Y5PtS4 (I4/mmm, No. 139), (100) face, 3.9 Å film / r2SCAN / WF: 3.03 eV